Computed values

ωB97X-D3(BJ) predicts that the reactant adduct in the vapor-phase ligand-exchange step MoH(O)2Cl + BH3 → MoH2(O)2 + BH2Cl (singlet) has an interatomic distance R(Mo-Cl) for the bond cleaved during the reaction of 2.25 Å, a Mayer bond index of the Mo-Cl bond that the reaction cleaves of 1.03, an interatomic distance R(B-H) for the bond cleaved during the reaction of 1.52 Å, a Mayer bond index of the B-H bond that the reaction cleaves of 0.28, a r_Mo–H (bond formed during the reaction) of 1.75 Å and a Mayer bond order of the Mo–H bond formed in the reaction of 0.66.
ωB97X-D3(BJ) gives the gas-phase reaction Mo(NH2)3Cl + NH3 → Mo(NH2)4 + HCl a reacting Mo-Cl bond length in reactant 1 of 2.32 Å, a Mo–Cl Mayer bond order in the first reactant (reacting bond) of 0.97, a q_Hirshfeld(Mo) in the first reactant of 0.70 e, a reacting H-N bond distance in reactant 2 of 1.01 Å and a MBO(H–N) for the reacting bond in the second reactant of 1.00.
ωB97X-D3(BJ) gives the reactant complex of the gas-phase ligand exchange MoO2Cl2 + In(CH3)3 → MoO2(CH3)Cl + In(CH3)2Cl (singlet) an interatomic distance R(Mo-Cl) for the bond cleaved during the reaction of 2.23 Å, a Mayer bond index of the Mo-Cl bond that the reaction cleaves of 1.04, an interatomic distance R(In-C) for the bond cleaved during the reaction of 2.17 Å, a Mayer bond index of the In-C bond that the reaction cleaves of 1.01, a r_Mo–C (bond formed during the reaction) of 3.65 Å and a Mayer bond order of the Mo–C bond formed in the reaction of 0.04.
ωB97X-D3(BJ) gives the reactant complex of the gas-phase abstraction MoCl4 + GeH3 → MoCl3 + GeH3Cl (quartet) an interatomic distance R(Mo-Cl) for the bond cleaved during the reaction of 2.25 Å, a Mayer bond index of the Mo-Cl bond that the reaction cleaves of 1.07, a r_Ge–Cl (bond formed during the reaction) of 3.15 Å and a Mayer bond order of the Ge–Cl bond formed in the reaction of 0.05.